{"compound": "AuPt2Sc5", "space_group": "Pbam, No. 55", "method": "DFT-r2SCAN", "formation energy [eV/atom]": -0.90}
{"compound": "NaFe(SO4)F·2H2O", "space_group": "P21/m", "method": "r²SCAN+U shifted to the HSE06 gap", "589 nm refractive index along an indicatrix axis inclined at 36° to a": 1.56, "real part of the refractive index for E ∥ b at 589 nm": 1.57, "n(589 nm) at 12° from c": 1.57}
{"compound": "InPdSb", "space_group": "P42/mmc, No. 131", "method": "DFT-r2SCAN", "volume per atom [Å³ per atom]": 22.8}
{"compound": "Pt3Ti2Mg", "space_group": "Cmmm, No. 65", "method": "DFT-r2SCAN", "intraband plasma frequency [eV]": 2.53, "√⟨v_F²⟩ [×10⁵ m/s]": 2.65, "product of resistivity and mean free path [×10⁻¹⁶ Ω m²]": 23.4, "minimum plasma energy ħω_p [eV]": 2.14, "maximum plasma energy ħω_p [eV]": 2.75, "ρλ along the most favorable axis [×10⁻¹⁶ Ω m²]": 21.3}